Calculated properties

According to HSE06 on r2SCAN geometries, boron interstitial at the 90-degree Si-core basal-plane Shockley partial in SiC [P63mc, no. 186] (4H polytype, Burgers vector 1/3⟨1-100⟩, line along ⟨11-20⟩, glide plane (0001), core structure: glide set, with the double-period reconstruction, one defect per 12.3 Å of line) (remark: the same calculation in r2SCAN missed its lab check in Si; the clean core has a lower form, which was corrected for; the core shifts or is rebuilt, so it depends on the defects' spacing) has an Eb to the dislocation (q = +1, Eb > 0 attractive) of 3.12 eV and an Eb to the dislocation (q = -1, Eb > 0 attractive) of 4.02 eV.

According to r2SCAN on PBEsol geometries, the W vacancy at the ⟨100⟩ edge dislocation in W [Im-3m] (Burgers vector ⟨100⟩, line along ⟨011⟩, glide plane (011), one defect per 8.9 Å of line) (remark: this method missed its lab check) has a binding energy to the dislocation (positive = attractive) of 2.86 eV.

At the DFT (r2SCAN) level, S on Si's site at the 30° Shockley partial in Si [Fd-3m] (Burgers vector 1/6⟨112⟩, line along ⟨110⟩, glide plane (111), core structure: glide set, with its core atoms paired along the line, one defect per 15.4 Å of line) (remark: this method missed its lab check) shows an Eb to the dislocation (Eb > 0 attractive), EF at midgap, q_core = 0, q_bulk = +1 of 1.08 eV and an Eb to the dislocation (q = 0, Eb > 0 attractive) of 1.28 eV.

According to DFT (r2SCAN), substitutional Ga on the As site at the As core of a Lomer dislocation in GaAs [F-43m, no. 216] (Burgers vector 1/2⟨110⟩, line along ⟨110⟩, glide plane (001), core structure: 5/7 ring, one defect per 16.0 Å of line) (remark: this method missed its lab check in Si; may be much too strong, as the cell's other dislocations add to the shear; includes the potential of a charged line, which depends on the cell; the crystal between the cell's cores is strongly sheared) has a binding energy to the dislocation (positive = attractive) at a Fermi level 0.24 eV above the VBM of 1.22 eV and a binding energy to the dislocation (positive = attractive) at a Fermi level 0.37 eV above the VBM of 1.35 eV.

According to DFT (r2SCAN), Cr on Ga's site at the perfect basal screw dislocation in GaN [P63mc] (Burgers vector 1/3⟨11-20⟩, line along ⟨11-20⟩, core structure: shuffle set, in the middle of a six-membered ring, one defect per 12.7 Å of line) (remark: this method missed its lab check in Si) has a binding energy to the dislocation (positive = attractive) at a Fermi level 0.16 eV above the VBM of 0.34 eV and a binding energy to the dislocation (positive = attractive) at a Fermi level 2.15 eV above the VBM of 1.10 eV.

According to RPBE on PBEsol geometries, Pd replacing Mo at a ⟨100⟩ dislocation of edge character in Mo [Im-3m, no. 229] (slip vector ⟨100⟩ on (011), line sense along ⟨011⟩, one defect per 8.9 Å of dislocation length) (remark: the same calculation in r2SCAN missed its lab check in other metals) has a binding energy to the dislocation (positive = attractive) of 1.18 eV.

According to DFT (r2SCAN), V_Zn at the c-screw threading dislocation along [0001] in ZnO [P63mc, no. 186] (pure screw, b = [0001] along its own line, minimum-energy core found, single defect in a cell 10.4 Å long along the line) (remark: this method missed its lab check in Si) has an Eb to the dislocation (Eb > 0 attractive), EF at midgap, q_core = 0, q_bulk = -2 of 2.77 eV, an Eb to the dislocation (q = 0, Eb > 0 attractive) of 3.29 eV, an Eb to the dislocation (q = -1, Eb > 0 attractive) of 2.54 eV and an Eb to the dislocation (q = -2, Eb > 0 attractive) of 1.86 eV.

At the dielectric-dependent r2SCAN hybrid on r2SCAN geometries level, Li in an interstitial site at the In core of the perfect 60° dislocation in InP [F-43m, no. 216] (Burgers vector 1/2⟨110⟩, line along ⟨110⟩, glide plane (111), core structure: glide set, with a 5/7 ring and a single period, one defect per 16.7 Å of line) (remark: the same calculation in r2SCAN missed its lab check in Si; only the best place tried, as it's hardly bound or is repelled; includes the potential of a charged line, which depends on the cell) shows an Eb to the dislocation (q = +1, Eb > 0 attractive) of -0.01 eV.